## Sc2ZrRu3Ge3 in Amm2
DFT-r2SCAN results
elastic constant C<sub>11</sub>: 218 GPa
elastic constant C<sub>12</sub>: 123 GPa
elastic constant C<sub>13</sub>: 131 GPa
elastic constant C<sub>22</sub>: 302 GPa
elastic constant C<sub>23</sub>: 106 GPa
elastic constant C<sub>33</sub>: 292 GPa

## LaYCuSi<sub>3</sub> in Fmmm
DFT-r2SCAN results
hyperbolic bandwidth: 0.00 eV
average interband ε₂ between 800 and 2500 nm: 19

## Nd<sub>2</sub>MgFeO<sub>6</sub> in P2<sub>1</sub>/c
DFT-HSE06 results
remark: 4f moments left out
maximum magnitude of the atomic-sphere moment μ(Fe): 3.31 μB
maximum magnitude of the atomic-sphere moment μ(O): 0.12 μB

## Tb2Cu(SO4)2(OH)4 in P21/c
r²SCAN shifted to the HSE06 gap results
zero-frequency electronic refractive index: 1.67
high-frequency relative permittivity: 2.80
589 nm refractive index: 1.69
optical anisotropy Δn in the long-wavelength limit: 0.019
birefringence at 589 nm: 0.022
Abbe number V<sub>d</sub>: 63

## LiPt7 in Fm-3m
DFT-r2SCAN results
intensity reflection coefficient at 450 nm: 70 %
intensity reflection coefficient at 550 nm: 78 %
intensity reflection coefficient at 633 nm: 79 %
intensity reflection coefficient at 650 nm: 79 %

## Sc<sub>2</sub>ZrRh<sub>3</sub>Si<sub>3</sub> in Amm2
DFT-r2SCAN results
K<sub>0</sub>: 174 GPa

## ordered CaAs<sub>0.5</sub>P<sub>0.5</sub> in R3m
r²SCAN+rVV10 shifted to the HSE06 gap results
zero-frequency electronic refractive index: 2.88
high-frequency relative permittivity: 8.31
589 nm refractive index: 3.42
optical anisotropy Δn in the long-wavelength limit: 0.856
birefringence at 589 nm: 1.726
direct absorption onset at α = 1 μm⁻¹: 1.19 eV

## Y<sub>3</sub>Ir<sub>2</sub>PtSn<sub>3</sub> in P-62m
DFT-r2SCAN results
closest Ir–Sn contact distance: 2.79 Å
closest Pt–Sn contact distance: 2.79 Å
closest Y–Ir contact distance: 3.01 Å

## CuAlCl4 in Pna21
r²SCAN+rVV10 results
ΔE<sub>f</sub>: -1.44 eV per atom

## La<sub>2</sub>InRhO<sub>6</sub> in P2<sub>1</sub>/c
DFT-r2SCAN results
dE_g/dP: 20.7 meV/GPa
computed change in band gap per unit volumetric strain: -3.61 eV
computed hydrostatic deformation potential of the lowest direct gap (dE/d ln V): -3.61 eV
K: 175 GPa

## Y<sub>3</sub>MgAgAu<sub>2</sub>Al<sub>2</sub> in Amm2
DFT-r2SCAN results
imaginary part of the interband dielectric function at 0.5 eV: 54
imaginary part of the interband dielectric function at 0.75 eV: 30
imaginary part of the interband dielectric function at 1 eV: 28
imaginary part of the interband dielectric function at 1.25 eV: 32
imaginary part of the interband dielectric function at 1.5 eV: 26
imaginary part of the interband dielectric function at 2 eV: 19

## Mo4Mn3 in P6/mmm
DFT-r2SCAN results
plasma frequency: 2.08 eV
rms band velocity at the Fermi level: 2.06 ×10⁵ m/s
ρ<sub>0</sub> × λ: 26.8 ×10⁻¹⁶ Ω m²
ħω_p,min: 1.78 eV
Drude plasma energy (maximum over directions): 2.56 eV
product of bulk resistivity and mean free path (ρ<sub>0λ</sub>) along the optimal axis: 22.7 ×10⁻¹⁶ Ω m²

## C<sub>13</sub>H<sub>13</sub>ClN<sub>4</sub>O<sub>6</sub> in P-1
r²SCAN+rVV10 results
distance to the convex hull: 518 meV per atom
cohesive energy: 4.65 eV per atom
density: 1.65 g/cm3

## Ca<sub>2</sub>TiTaO<sub>6</sub> in P2<sub>1</sub>/m
r²SCAN+U results
K<sub>0</sub>: 170 GPa

## Sc<sub>2</sub>InSb in I-4m2
DFT-r2SCAN results
average interband ε₂ between 800 and 2500 nm: 24

## ScCoGa5 in P4/mmm
DFT-r2SCAN results
imaginary part of the interband dielectric function at 0.5 eV: 39
imaginary part of the interband dielectric function at 0.75 eV: 30
imaginary part of the interband dielectric function at 1 eV: 24
imaginary part of the interband dielectric function at 1.25 eV: 24
imaginary part of the interband dielectric function at 1.5 eV: 22
imaginary part of the interband dielectric function at 2 eV: 22